First-principles data

We ran PBEsol on tetragonal (P42/nmc) HfO2 with V on 12.5% of the cation sites and compensating vacancies on 3.12% of the cation sites (stress-free, one quasi-random Hf27V4O64 cell) (remark: not checked against measurements; the tetragonal cell is distorted, and is tetragonal only on average) and found that its ε∞ (mean) is 5.41. When the aqueous cleavage of the Ga-O bond of Ga(OH)2(H2O)-OZn(OH)(H2O)2 (a cluster model of an oxide of In, Ga, Zn or Sn, such as IGZO or ITO) by HF2⁻ (3 further explicit waters, etchant at 1 mol/L, a path on which the metal first binds the new group) is calculated with ωB97M-V/C-PCM//B3LYP-D4 (remark: this method missed its lab check; the change with temperature is unreliable; the metal has fewer neighbors than in many solids, so may react far more easily than its film; the metal may hold too few waters; ωB97M-V's barriers on metals are below measured ones; forms with a further bridge, which can be much lower, were left out), the log10(k_Eyring/s⁻¹) per bond at 80 °C with 1 mol/L etchant is 9.2. We ran B2GP-PLYP-D3(BJ)//ωB97X-D3(BJ) on the gas-phase dissociation IrCp(CO)2 → IrCp(CO) + CO (remark: not checked against measurements; a ground state's spin is unsure) and found that its ΔE_diss(0 K) is 3.24 eV. When interstitial As in zinc-blende ZnSe [F-43m] (in the growth that favours it most, with chemical potentials relative to the elements of 0 eV for As) is calculated with r2SCAN with HSE06 band edges (remark: a lower state may be missing; not checked against measurements), the E_form at the VBM (q = +2) is 1.97 eV, the E_form at the VBM (q = +1) is 2.31 eV, the E_form at the VBM (q = 0) is 3.75 eV, the E_form at the VBM (q = -1) is 5.38 eV and the formation energy ΔEf with the Fermi level at the center of the bandgap is 3.52 eV.